DFT (r2SCAN) gives rhombohedral Sc3AlO6 [R3] a lowest optical phonon at the zone centre (negative if imaginary) of 220.2 cm⁻¹, a mean electronic relative permittivity of 4.152, a long-wavelength refractive index (mean over directions) of 2.038 and a birefringence (extraordinary less ordinary index) of -0.066.